We ran r2SCAN on TaRuSi in Pnma and found that its interband ε2 (0.5 eV) is 29, its interband ε2 (0.75 eV) is 23, its interband ε2 (1 eV) is 28, its interband ε2 (1.25 eV) is 29, its interband ε2 (1.5 eV) is 32 and its interband ε2 (2 eV) is 24.
When Hf3RuN in Cmcm, orthorhombic is calculated with r2SCAN, the interband ε2 (0.5 eV) is 55, the interband ε2 (0.75 eV) is 39, the interband ε2 (1 eV) is 31, the interband ε2 (1.25 eV) is 25, the interband ε2 (1.5 eV) is 25 and the interband ε2 (2 eV) is 18.
We ran r2SCAN on Ti5Pd4P4 in I4/m, tetragonal and found that its interband ε2 (0.5 eV) is 67, its interband ε2 (0.75 eV) is 48, its interband ε2 (1 eV) is 29, its interband ε2 (1.25 eV) is 28, its interband ε2 (1.5 eV) is 28 and its interband ε2 (2 eV) is 19.
When Ti2AlC MAX phase in P63/mmc, hexagonal is calculated with r2SCAN, the interband ε2 (3 eV) is 15 and the interband ε2 (5 eV) is 11.
When Rh3PdGa4 in Pmmm is calculated with r2SCAN, the interband ε2 (0.5 eV) is 42, the interband ε2 (0.75 eV) is 39, the interband ε2 (1 eV) is 25, the interband ε2 (1.25 eV) is 19, the interband ε2 (1.5 eV) is 15 and the interband ε2 (2 eV) is 12.
We ran r2SCAN+rVV10 on YMg2Bi2 in P-3m1, trigonal and found that its interband ε2 (0.5 eV) is 4.4, its interband ε2 (0.75 eV) is 3.8, its interband ε2 (1 eV) is 13, its interband ε2 (1.25 eV) is 9.0, its interband ε2 (1.5 eV) is 6.2 and its interband ε2 (2 eV) is 12.
When NiRh2Se2 in Ibam, orthorhombic is calculated with r2SCAN, the interband ε2 (0.5 eV) is 54, the interband ε2 (0.75 eV) is 57, the interband ε2 (1 eV) is 36, the interband ε2 (1.25 eV) is 36, the interband ε2 (1.5 eV) is 37 and the interband ε2 (2 eV) is 27.
When Sr2PtCuP2 in P-6m2, hexagonal is calculated with r2SCAN, the interband ε2 (0.5 eV) is 7.1, the interband ε2 (0.75 eV) is 0.48, the interband ε2 (1 eV) is 4.7, the interband ε2 (1.25 eV) is 15, the interband ε2 (1.5 eV) is 16 and the interband ε2 (2 eV) is 6.1.
We ran r2SCAN on Zr4C2Te in R-3m, rhombohedral and found that its interband ε2 (3 eV) is 10 and its interband ε2 (5 eV) is 11.
We ran r2SCAN+rVV10 on VMoSe2S2 in P-6m2, hexagonal and found that its interband ε2 (0.5 eV) is 0.63, its interband ε2 (0.75 eV) is 1.6, its interband ε2 (1 eV) is 2.2, its interband ε2 (1.25 eV) is 2.8, its interband ε2 (1.5 eV) is 3.7 and its interband ε2 (2 eV) is 11.
When Ag5Zn2Ga2 in P-1, triclinic is calculated with r2SCAN, the interband ε2 (3 eV) is 7.9 and the interband ε2 (5 eV) is 3.3.
We ran r2SCAN on CuZnGa in F-43m, cubic and found that its interband ε2 (0.5 eV) is 43, its interband ε2 (0.75 eV) is 33, its interband ε2 (1 eV) is 31, its interband ε2 (1.25 eV) is 12, its interband ε2 (1.5 eV) is 7.3 and its interband ε2 (2 eV) is 7.6.
We ran r2SCAN on YAuAs2 in Cmce, orthorhombic and found that its interband ε2 (0.5 eV) is 14, its interband ε2 (0.75 eV) is 14, its interband ε2 (1 eV) is 16, its interband ε2 (1.25 eV) is 20, its interband ε2 (1.5 eV) is 23 and its interband ε2 (2 eV) is 23.
We ran r2SCAN on Mg10Ag3Ga3 in P-62m, hexagonal and found that its interband ε2 (0.5 eV) is 107, its interband ε2 (0.75 eV) is 100, its interband ε2 (1 eV) is 78, its interband ε2 (1.25 eV) is 59, its interband ε2 (1.5 eV) is 48 and its interband ε2 (2 eV) is 22.
We ran r2SCAN on YPd3Pt2 in R-3m, rhombohedral and found that its interband ε2 (3 eV) is 15 and its interband ε2 (5 eV) is 8.3.
When Sr3Pt8In in R3m is calculated with r2SCAN, the interband ε2 (0.5 eV) is 58, the interband ε2 (0.75 eV) is 38, the interband ε2 (1 eV) is 27, the interband ε2 (1.25 eV) is 36, the interband ε2 (1.5 eV) is 27 and the interband ε2 (2 eV) is 22.
When ZnInSnSe4 in Imma, orthorhombic is calculated with r2SCAN+rVV10, the interband ε2 (3 eV) is 8.0 and the interband ε2 (5 eV) is 12.
When Y8Sn3GeTe4 in R-3m is calculated with r2SCAN+rVV10, the interband ε2 (0.5 eV) is 14, the interband ε2 (0.75 eV) is 12, the interband ε2 (1 eV) is 14, the interband ε2 (1.25 eV) is 15, the interband ε2 (1.5 eV) is 13 and the interband ε2 (2 eV) is 11.
We ran r2SCAN on Ca3Mg7Pt4 in C2/m, monoclinic and found that its interband ε2 (0.5 eV) is 78, its interband ε2 (0.75 eV) is 59, its interband ε2 (1 eV) is 41, its interband ε2 (1.25 eV) is 32, its interband ε2 (1.5 eV) is 24 and its interband ε2 (2 eV) is 14.
When Nb6Mo5Pt in Immm is calculated with r2SCAN, the interband ε2 (3 eV) is 22 and the interband ε2 (5 eV) is 17.
When DyPt4In4 in P63/mmc, hexagonal is calculated with r2SCAN, the interband ε2 (0.5 eV) is 54, the interband ε2 (0.75 eV) is 37, the interband ε2 (1 eV) is 25, the interband ε2 (1.25 eV) is 16, the interband ε2 (1.5 eV) is 18 and the interband ε2 (2 eV) is 16.
We ran r2SCAN on SrTaRh2 in P4/mmm, tetragonal and found that its interband ε2 (3 eV) is 13 and its interband ε2 (5 eV) is 11.
When In7GaBi4 in C2/m, monoclinic is calculated with r2SCAN+rVV10, the interband ε2 (3 eV) is 13 and the interband ε2 (5 eV) is 3.5.
We ran r2SCAN on Ba2Au7Ga in P-4m2, tetragonal and found that its interband ε2 (3 eV) is 7.5 and its interband ε2 (5 eV) is 5.4.